With B3LYP-D4/C-PCM with no outer waters, we obtain for the aqueous [Au(C2O4)2]⁻ ion (square planar, singlet, ligand bound by 4 carboxyl O; ligand, in any protonation state: oxalate) a bond length from Au to the ligand's carboxyl O of 2.008 Å.